DFT results

Crystal  Symmetry  System  Method  Remark  Result
pristine Mo(110)  -  reaction [C2H3N3]* + Mo(CO)6 → [C2H3N3]Mo(CO)5* + CO at a full inhibitor layer of 1,2,4-triazole (bound by triazole → C2H3N3*; 2.6 per nm²), 1.54 nm² cell, gas at 10 Pa  transition-state theory on rev-vdW-DF2//r2SCAN+rVV10  not checked against measurements; from a constrained structure, not a true saddle; with estimated vibrations  log k (base 10, k in s⁻¹) for the surface reaction from the adsorbed state at 250 °C 1.9
pristine Ru(0001)  -  band of the scissor of NH2 bonded to two Ru (one mode per cell) at the reacting site after the step NH3 → NH2* + H* (NH3 dissociates at a bond to H), 1.0 nm² cell  DFT (PBEsol)  not checked against measurements; the product may have lower forms  out-of-plane IR intensity per cell 33 km/mol
first-order saddle point along the gas-phase oxidative-addition pathway from RhCl(CO) + CH₃OH to RhH(CH₃O)Cl(CO)  -  singlet path  ωB97X-D3(BJ)  -  magnitude of ν_imag 1132 cm⁻¹; internuclear distance R(Rh–C) of the additional bond between the two reactant fragments 2.46 Å; Rh-C Mayer bond order (extra bond between the reactants) 0.15; internuclear distance R(Rh–H) of the additional bond between the two reactant fragments 2.07 Å; Rh-H Mayer bond order (extra bond between the reactants) 0.13; Hirshfeld fragment charge (first reactant) 0.03 e
SiCl₄/α-cristobalite SiO₂(101), single-silanol density 4.9 nm⁻²  -  coverage 0.61 per nm², intact  RPA+rSE@PBEsol//r2SCAN+rVV10  not checked against measurements  adsorbate binding energy E_b (more negative = stronger binding) -0.38 eV
single Cl adsorbate per surface cell on the (110) surface of CsCl-type RhAl  -  100 Å² surface cell  LAK + Boltzmann transport  the same calculation in r2SCAN missed its lab check on pure metals; a wider cell would probably scatter more  diffuse scattering fraction 1 - p (0 for specular scattering) 0.175; excess resistivity × film thickness per surface, thick-film limit, mean over current directions 5.12 μΩ cm nm; resistivity increase due to surface scattering times film thickness, per surface, for thick films carrying current along [001] 4.30 μΩ cm nm; resistivity increase due to surface scattering times film thickness, per surface, for thick films carrying current along [11̄0] 6.16 μΩ cm nm; σ_diff per defect 7.5 Å²; increase in ρt over the clean surface, normalized to 1 defect per nm² 2.21 μΩ cm nm
N₂O/h-BN (freestanding monolayer)  -  coverage 0.74 per nm², intact  r2SCAN+rVV10  -  nearest nonbonded approach of adsorbate O to surface B 3.16 Å; largest change in d(N–O) from the free to the adsorbed molecule 0.001 Å; largest N-N bond length change upon adsorption 0.000 Å
gas-phase dissociative ionization e⁻ + Zr(OiPr)4 → Zr(OiPr)3 + OiPr⁺ (rearranged) + 2 e⁻  -  -  B2GP-PLYP-D3(BJ)//ωB97X-D3(BJ)  not checked against measurements  thermochemical threshold at 0 K 10.65 eV
wurtzite AlN  -  magnesium dopant on an aluminum site (MgAl), charge -1  r2SCAN meta-GGA  -  average Bader charge of 3 N atoms 2.0 Å from the defect center -2.37 e; QTAIM charge of a single N atom 2.1 Å away from the defect centre -2.38 e; QTAIM charge of a single N atom 3.1 Å away from the defect centre -2.40 e; average Bader charge of 11 Al atoms 3.1 Å from the defect center 2.40 e
B3 AlAs  -  carbon dopant on an arsenic site paired with an oxygen dopant on an arsenic site (CAs–OAs), in its lowest form at each charge  HSE06 hybrid DFT  not checked against measurements  ΔE_f (q = 0) at a hydrostatic volume change ΔV/V_0 = -1.5% -351 meV; ΔE_f (q = 0) at a hydrostatic volume change ΔV/V_0 = +1.5% 335 meV; E_f(ε) − E_f(0) for charge state q = 0, biaxial strain ε = -2% in the (001) plane, most favorable orientation -552 meV; E_f(ε) − E_f(0) for charge state q = 0, biaxial strain ε = +2% in the (001) plane, most favorable orientation 374 meV; ΔE_form (-1% strain, uniaxial stress ∥ [110], q = 0, most stable orientation) -172 meV; ΔE_form (+1% strain, uniaxial stress ∥ [110], q = 0, most stable orientation) 31 meV
amorphous multicomponent oxide with In, Ga and Zn cations in a mole ratio of 2:1:1  -  In atom (bonded to 6 O; to 5 O without the defect; 3.74 Å from the defect) at interstitial H (charge -1; as H on metal; nearest metals Zn at 1.7 Å, In at 1.9 Å, In at 2.6 Å, Zn at 2.7 Å and In at 3.0 Å)  r2SCAN meta-GGA  such values missed their lab check, which had only other elements; a learned potential made the glass; usually not the lowest form at this charge  ¹¹⁵In quadrupolar coupling constant C_Q -208 MHz; η (EFG) 0.69
monoclinic HfO2  P21/c  interstitial Ta, net spin 1 μB at charge +2 and 0 μB at charge +1  r2SCAN + one-dimensional multiphonon theory with HSE06 coupling  other routes probably dominate; near or past the s-wave limit, so it only shows fast capture; such values missed their lab check badly, and real capture can be far faster  electron capture cross-section σ_n at 300 K via direct multiphonon emission, defect charge q = +2 before capture 4.6e-14 cm²
amorphous indium gallium oxide (1:2 In:Ga) with one O replaced by N  -  at an O site originally bonded to Ga at 1.78 Å, In at 2.05 Å, In at 2.12 Å  DD-PBE0  a learned potential made the glass; not checked against measurements, and a related check on crystals missed; a single hole may be bound too weakly; one site in one model  trap depth E_c − E_t (0/1-) 0.79 eV; trap level E_t − E_v (0/1-) 3.06 eV
Al-terminated CsCl-type NiAl(100) under a thin melt-quenched SiC layer  -  layer of 44 atoms per nm², mean of 2 samples, 131 Å² surface cell  r2SCAN meta-GGA  not checked against measurements; a learned potential made the layer  share of surface-reflected electrons that conserve k∥ 0.38; electron interband reflection coefficient 0.13
amorphous Al₂O₃ film surface with an areal OH density of 7.2/nm²  -  reaction C2F3O2* + H2 → CF3COOH + H* at a full inhibitor layer of CF3COOH (bound by CF3COOH + OH* → C2O2F3* + H2O; 3.6 per nm²), 1.11 nm² cell  r2SCAN+rVV10  one patch of a glass that a learned potential made; the slab has a lower form  bond distance of the new H-Al bond in the final state 1.62 Å
isolated Ru atom on a suspended pristine 1H-MoTe₂ monolayer  -  at the transition state for passing through  r2SCAN+rVV10  -  deformation energy, E_def, of the 2D sheet 2.55 eV
formation of ScCl₂ and CH₃Cl from ScCl₃ and CH₃ via gas-phase abstraction  -  -  CCSD(T)//ωB97X-D3(BJ)  the same calculation in ωB97M-V missed its lab check on activation energies; the saddle lies below the separated products; its basis overbinds saddles with such heavy atoms, so the barrier is probably too low  Δ‡H at 298 K (doublet PES, referenced to separated reactants) 109.0 kJ/mol